crystal & case & theory & remark & isotropic hyperfine interaction constant of the ¹⁷O nucleus [MHz] & smallest-magnitude principal value of the ¹⁷O hyperfine tensor [MHz] & intermediate-magnitude ¹⁷O A-tensor principal component [MHz] & largest-magnitude principal value of the ¹⁷O hyperfine tensor [MHz] \\
\hline
a-InZnO (In:Zn = 2:1) & O atom (neighbours In at 2.12 Å (which has 6 O), In at 2.14 Å (3 O), Zn at 2.15 Å (4 O), In at 2.20 Å (5 O); 2.47 Å from the defect) at an O vacancy holding one H (charge 0; as H on metal; the missing O was bonded to 3 In; nearest metals In at 2.0 Å, In at 2.0 Å, In at 2.7 Å, In at 3.4 Å and In at 3.5 Å) & HSE06 on r2SCAN geometries & not checked against measurements; a learned potential made the glass; it may ionize in a larger cell; this form is never the stable one in HSE06 & -28.9 & -21.4 & -21.6 & -43.9 \\
amorphous In-Ga-Zn oxide (In:Ga:Zn = 4:1:1) & O atom (neighbours In at 2.07 Å (which has 5 O), In at 2.08 Å (5 O), In at 2.14 Å (6 O); 2.42 Å from the defect) at an O vacancy (charge +1; the missing O was bonded to 3 In and 1 Zn; nearest metals In at 2.0 Å, In at 2.3 Å, Zn at 2.4 Å, In at 2.4 Å and Zn at 3.2 Å) & HSE06 on r2SCAN geometries & not checked against measurements; a learned potential made the glass; it may ionize in a larger cell; this form is never the stable one in HSE06 & -55.0 & -47.0 & -47.7 & -70.2 \\